Computed values

Formula	Symmetry	System	experiment	Method	Result
trigonal AlCaSiH	No. 156	(11-20) surface, slab thickness = 6.2 Å	-	r2SCAN	ionization energy 4.4 eV
stishovite (SiO2)	P42/mnm	(001) surface, 9.4 Å film	SiO2 (phase not stated): electron affinity = 0.9 eV	r2SCAN+D3(BJ)	electron affinity 3.6 eV